Computed values

The reaction C4H10N* + H2O → BuNH2 + OH* at a full inhibitor layer of butylamine (bound by BuNH2 → C4H10N* + ½ H2; 2.5 per nm²) on bare Ru(0001) (1.57 nm² cell, gas at 10 Pa) was studied in transition-state theory on rev-vdW-DF2//r2SCAN+rVV10 (remark: r2SCAN+rVV10 missed its lab check on layers' densities and losses; a higher saddle may lie on the way), where its Arrhenius activation energy of the reaction from the adsorbed state at 250 °C equals 0.75 eV, its decadic logarithm of the rate coefficient in s⁻¹ for reaction out of the adsorbed state at 250 °C equals 4.0, its decadic logarithm of the reverse reaction rate constant, k in s⁻¹, at 250 °C equals 2.1 and its log10 of the reactive sticking coefficient at 250 °C equals -6.2. the reaction SiO* → O* + Si* on Si-terminated tetragonal MoSi2(112) precovered with 14.5 O per nm² (1.24 nm² cell) was studied in rev-vdW-DF2 (remark: not checked against measurements; the surface itself rearranges; the layer rearranges into a higher form than its reference, and a lower one may exist; the layer has a lower arrangement that the search missed; may include a further rebuilding of the surface), where its energy of reaction with all species adsorbed separately equals 1.03 eV. Interstitial Fe in diamond-cubic Ge (space group Fd-3m) (charge +1, 3 unpaired electrons, no free-carrier scattering, 1e20 defects/cm³) was studied in HSE06 (partly with r2SCAN force constants) + T-matrix and Boltzmann transport (remark: the same calculation in r2SCAN missed its lab check on dopants that give free carriers; leaves out scattering by the defect's spin or reorientation; rough, as its electronic state depends on the k-points; rough, as an atom is too loosely held to be harmonic), where its suppression of the phonon thermal conductivity at 300 K equals 43 % and its additional thermal resistivity at 300 K equals 11 m K/kW. Within ωB97M-V//ωB97X-D3(BJ), the reaction GaClBr2⁺(g) → GaClBr⁺(g) + Br(g) (remark: not checked against measurements) is found to have a reaction energy for dissociation at 0 K of 0.89 eV. the gas-phase reaction Si(CH3)3(N(C(CH3)(NCH3))(CH3)) → Si(CH2)(CH3)(N(C(CH3)(NCH3))(CH3)) + CH4 was studied in r2SCAN+rVV10//PBE0-D3(BJ) (remark: the same calculation in ωB97M-V missed its lab check on main-group barriers), where its activation enthalpy at 298 K (one step) equals 303.3 kJ/mol. the Sb_Al defect in the topmost plane of the Al-terminated (100) surface of RuAl was studied in rev-vdW-DF2 (remark: this method missed its lab check on pure metals), where its E_subst for Sb replacing Al, with μ(Sb) = E(SbH3, gas) − (3/2)E(H2, gas) and μ(Al) = E(solid Al) per atom equals -1.38 eV and its E_seg (vs. equivalent site 5.8 Å deep, negative when this site is preferred) equals -1.00 eV. the splitting of a free BFBr molecule into neutral BBr and F fragments was studied in ωB97M-V//ωB97X-D3(BJ) (remark: not checked against measurements), where its 0 K bond dissociation energy equals 5.41 eV. The reaction Ru(tmm)(CO)3 → Ru(tmm)(CO)2* + CO* (Ru(tmm)(CO)3 = tricarbonyl(trimethylenemethane)ruthenium) at a full inhibitor layer of ethanethiol (bound by EtSH → C2H5S* + ½ H2; 6.1 per nm²) on clean (111) surface of copper (surface cell area 1.48 nm²) was studied in r2SCAN+rVV10 (remark: not checked against measurements; a surface atom is drawn up, over an unknown barrier), where its reaction energy with the products still adsorbed, referenced to the separated reactants equals 1.41 eV. The reaction Si-H* + SiMe3(NMe2) → Si-SiMe3* + HNMe2 (SiMe3(NMe2) = (dimethylamino)trimethylsilane) on NH2/H-terminated Si(100)-(2×1) (one of each per dimer, all NH2 on the same side of the dimer row) (surface cell area 1.18 nm²) was studied in HSE06-D3(BJ)//r2SCAN+rVV10 (remark: not checked against measurements), where its reaction energy with the products still adsorbed, referenced to the separated reactants equals -0.54 eV, its E(separated products) − E(separated reactants) equals -0.14 eV and its energy required to desorb the gaseous product equals 0.41 eV. Within LAK on r2SCAN geometries, a Ga atom (bonded to 4 O; to 5 O without the defect; 2.38 Å from the defect) at interstitial H (charge +1; as a hydroxyl; nearest metals Ga at 2.4 Å, In at 2.7 Å, In at 2.8 Å, Ga at 3.1 Å and Ga at 3.3 Å) in amorphous In-Ga oxide (In:Ga = 1:1) (remark: such values missed their lab check; a learned potential made the glass) is found to have a gallium-71 quadrupolar coupling C_Q of -15.2 MHz. Within DFT (r2SCAN), the (501)[010] symmetric tilt grain boundary in β-Sn (remark: r2SCAN puts another bulk phase lower; a lower structure may exist; may depend on the cell's size) is found to have a closest Sn-Sn contact distance of 2.95 Å. Within r2SCAN + Boltzmann transport with a constant mean free path, ilmenite-type silver bismuthate (r2SCAN-optimized geometry) (remark: this method missed its lab check; its Fermi surface is small, so slight doping could change this greatly) is found to have a Hall carrier concentration n_H at 295 K (from the magnitude of the mean R_H) of 0.140 ×10²² cm⁻³ and a Hall mobility μ_H at 295 K per nanometer of mean free path of 2.36 cm²/(V s). the gas-phase dissociative electron attachment e⁻ + Ru(O)H → RuO⁻ + H was studied in B2GP-PLYP-D3(BJ)//ωB97X-D3(BJ) (remark: not checked against measurements; spin-contaminated), where its thermodynamic energy threshold E_thr at 0 K equals 1.51 eV. polar orthorhombic (Pca21) Hf0.5Zr0.5O2 with In on 18.8% of the cation sites and compensating vacancies on 4.69% of the O sites (stress-free, one quasi-random Hf13Zr13In6O61 cell) was studied in r2SCAN+rVV10 (remark: not checked against measurements; the polar phase is strongly distorted; a more distorted form of the stress-free polar phase is lower), where its calculated bandgap energy (counting any defect levels) equals 3.68 eV. a freestanding HfO2 membrane with (001) faces and 6 cation layers, derived from the polar oIII polymorph (Pca2_1) (polar axis c, with 1 × (O²⁻ added on the positive face and O²⁻ taken off on the negative face) per 26 Å² cell, faces named by its polarization as cut) was studied in r2SCAN+rVV10 (remark: not checked against measurements; the film left that phase as it relaxed, and what it became depends on the search), where its slab energy in excess of the bulk crystal divided by the total area of both surfaces equals 1.891 J/m², its relative energy with the bulk monoclinic (P21/c) phase set to zero equals 560.1 meV per cation and its vacuum level on the side the polarization points toward minus that on the opposite side equals 0.00 eV. the Cu(111)/bcc Ta(110) CSL heterointerface containing Au (0.78 nm² of interface per solute atom, supercell with 14:10 surface cells, rotation angle 10.2°, in-plane strains in Ta of 3.1% and -2.7%) was studied in DFT (PBEsol) (remark: not checked against measurements; an idealized interface, with no sites tried inside the Ta), where its impurity segregation energy from substitutional solution in bulk copper, energetically most favourable site (negative if bound) equals -0.40 eV. The model's only O atom bonded to two Si and one Ti in the amorphous SiO2 in a stack of junction of amorphous HfO2 and amorphous SiO2 between TiN(001) slabs with its oxygen content raised by 1.7 atoms per square nanometer was studied in PBEsol on r2SCAN geometries (remark: atoms' shifts narrowly missed their lab check; one small model of the interface; the shift's zero is unsure by a few tenths of an eV; includes this model's interface dipole), where its initial-state O 1s binding-energy shift (relative to the mean line 3 to 5.5 Å from the metal in the amorphous HfO2) equals 0.66 eV. a single Co adatom on Co(0001) with Ge in a quarter of its top layer was studied in r2SCAN+rVV10 (remark: not checked against measurements; the program warned about an electronic state; the added element's arrangement is assumed), where its lowest hopping diffusion barrier equals 0.333 eV. Within RPBE-D3//r2SCAN+rVV10, SiH3(NEt2) adsorbed on hydroxylated monoclinic ZrO2(-111), with 4.5 bridging OH per nm² (molecularly adsorbed at 0.75 per nm²) (remark: not checked against measurements; a bond of the surface opens) is found to have an E_ads (negative for stable adsorption) of -1.47 eV. An In atom (neighbours O at 2.17, 2.19, 2.21, 2.29, 2.29 and 2.34 Å; nearest metal Ga at 3.18 Å; 2.3 Å from the defect) at an O vacancy holding one H (charge 0; as H on metal; the missing O was bonded to 1 In, 2 Ga and 1 Zn; nearest metals Ga at 1.8 Å, Zn at 2.1 Å, In at 2.3 Å, Ga at 2.5 Å and Ga at 3.5 Å) in a-InGaZnO (In:Ga:Zn = 1:4:1) was studied in LAK on r2SCAN geometries (remark: a learned potential made the glass; it may ionize in a larger cell; this form is never the stable one in HSE06), where its s contribution to the local spin moment in the PAW sphere equals 0.008 electrons, its p-orbital spin population in the atom's PAW sphere equals 0.002 electrons and its spin-up minus spin-down d occupation in the atom's PAW sphere equals 0.000 electrons. gaseous WCp(CO)2(NO) (name: dicarbonyl(cyclopentadienyl)(nitrosyl)tungsten) was studied in ωB97M-V//ωB97X-D3(BJ) (remark: not checked against measurements), where its first vertical ionization energy equals 7.68 eV, its adiabatic ionisation potential (AIP) equals 7.45 eV, its VEA equals 0.17 eV, its adiabatic EA equals 0.74 eV and its E(neutral) − E(anion) at the anion's equilibrium geometry equals 1.46 eV. Y substituting for Al at an intrinsic stacking fault (ISF) on (111) in aluminium antimonide (space group F-43m) (q = 0) was studied in HSE06 on r2SCAN geometries (VASP) (remark: not checked against measurements), where its E_seg at the site nearest the fault plane, negative for binding equals -0.119 eV. Within r2SCAN+rVV10, polar orthorhombic (Pca21) Hf0.5Zr0.5O2 with Sc on 6.25% of the cation sites and F on 3.12% of the anion sites (stress-free, one quasi-random Hf15Zr15Sc2O62F2 cell, uniform polarization reversal with the polar and spacer layers swapping roles) (remark: this method missed its lab check; another path to the same state is lower; real films switch at far lower fields) is found to have a forward intrinsic coercive field (maximum-slope estimate from the switching path) of 18.0 MV/cm and an intrinsic coercive field from the maximum slope of the switching path, backward of 13.4 MV/cm. the neon–indium neutral-atom pair in isolation (lowest-energy electronic state found) was studied in scalar-relativistic r2SCAN, where its gap from the lowest to the next electron configuration found with the atoms 0.25 Å apart equals 0.98 eV, its gap from the lowest to the next electron configuration found with the atoms 0.3 Å apart equals 0.86 eV, its gap from the lowest to the next electron configuration found with the atoms 0.4 Å apart equals 0.66 eV, its gap from the lowest to the next electron configuration found with the atoms 0.45 Å apart equals 0.73 eV, its gap from the lowest to the next electron configuration found with the atoms 0.5 Å apart equals 0.59 eV and its gap from the lowest to the next electron configuration found with the atoms 0.6 Å apart equals 0.86 eV. Within PBEsol on HSE06 geometries, a defect pair of substitutional N on the O site and a F interstitial defect in quartz (silicon(IV) oxide) (space group P3_221) (charge +1, spin 1/2, about C1 symmetry, nucleus: Si with 3 O at 1.58 Å and 1 N at 1.84 Å, 1.84 Å from the atom with the most spin) (remark: the isotropic part lacks core polarization) is found to have an A_iso(²⁹Si) of 21.6 MHz and an anisotropic part b of the silicon-29 hyperfine interaction (where A∥ = a + 2b) of 0.15 MHz. solid Yb(C5H5)3 (molecular crystal, space group P212121, 4 formula units per primitive cell) was studied in r2SCAN+rVV10//rev-vdW-DF2 (remark: the same calculation in rev-vdW-DF2 missed its lab check on differences between like compounds), where its vibrationless sublimation energy Δ_subE at 0 K equals 127.1 kJ/mol and its molar sublimation enthalpy Δ_subH_m(298 K) equals 121.4 kJ/mol. Within r2SCAN+rVV10, scandium-doped wurtzite GaN (25% of cation sites) ((0001) film, -3% biaxial strain, Ga36Sc12N48 SQS cell, homogeneous polarization switching via the h-BN-like structure) (remark: not checked against measurements) is found to have a barrier height for polarization switching of 563.6 meV per formula unit and an energy of the polarization-reversed state with respect to the starting state, for a fixed dopant arrangement of 1.4 meV per formula unit. An O atom (bonded to 2 Ga and 2 Zn; 2.80 Å from the defect) at an O vacancy holding two H (charge 0; as two H on metals; the missing O was bonded to 1 Ga and 3 Zn; nearest metals Ga at 1.9 Å, Zn at 2.0 Å, Zn at 2.0 Å, Zn at 2.3 Å and Ga at 3.4 Å) in amorphous In-Ga-Zn oxide (In:Ga:Zn = 1:3:6) was studied in HSE06 on r2SCAN geometries (remark: such values missed their lab check; a learned potential made the glass; the sign means little, as η is near 1), where its ¹⁷O quadrupolar coupling constant C_Q equals 2.82 MHz. parallel-stacked bilayer MoS2 along the AbA BcB → AbA CaC sliding path (biaxial strain of -2%, stacking sequence read from the bottom up, capital letters denote anions) was studied in r2SCAN+rVV10 (remark: not checked against measurements), where its unit-cell parameter frozen at the single-layer value for the imposed strain equals 3.108 Å, its change in the electrostatic potential step (top vacuum minus bottom vacuum) equals 96.4 mV, its switchable out-of-plane polarization P_2D (half the absolute change in dipole per area) equals 0.427 pC/m, its interlayer binding energy equals 21.98 meV/Å², its barrier height along the sliding path equals 13.25 meV per unit cell and its interlayer sliding barrier per unit area equals 1.584 meV/Å². Within DFT (r2SCAN), a defect pair of substitutional F on the O site and substitutional N on the O site in ordered Hf0.5Zr0.5O2 (space group Pc) (polar orthorhombic polymorph, alternating (001) monolayers of Hf and Zr, total charge -2, on oxygen sites with coordination shells [2 × Zr at 2.04–2.16 Å, 1 × Hf at 2.13 Å] and [2 × Hf at 2.12–2.24 Å, 2 × Zr at 2.15–2.26 Å]) is found to have a Bader partial charge q on one zirconium atom lying 1.7 Å from the defect center of 2.48 e, a Bader partial charge q on one hafnium atom lying 2.4 Å from the defect center of 2.61 e, a Bader partial charge q on one oxygen atom lying 2.4 Å from the defect center of -1.32 e, a Bader partial charge q on one oxygen atom lying 2.7 Å from the defect center of -1.36 e, an O Bader charge averaged over 2 atoms located 3.0 Å from the center of the defect of -1.34 e and a Bader partial charge q on one hafnium atom lying 3.0 Å from the defect center of 2.65 e. Within r2SCAN+rVV10, baddeleyite-type (P21/c) ZrO2 with 3.12% of O sites left empty and no charge compensation of the vacancies (epitaxially constrained to the polar phase's 0% biaxially strained (111) plane, in its own most stable orientation, Zr32O62 cell) (remark: the monoclinic phase is strongly distorted) is found to have a Q_Bader(Zr), mean of 2.61 e and a Q_Bader(O), mean of -1.35 e. the carbon–xenon neutral-atom pair in isolation (spin-polarized (unrestricted), lowest state found) was studied in scalar-relativistic r2SCAN, where its expectation value of the total spin-squared operator S² at r = 1.6 Å equals 2.02, its expectation value of the total spin-squared operator S² at r = 1.8 Å equals 2.01, its expectation value of the total spin-squared operator S² at r = 2 Å equals 2.01, its expectation value of the total spin-squared operator S² at r = 2.2 Å equals 2.01 and its expectation value of the total spin-squared operator S² at r = 2.4 Å equals 2.01.